Calculated properties

compound, space group, theory, calculated E_gap [eV]
BaCaTi2O6, P4/mmm, HSEsol, 3.25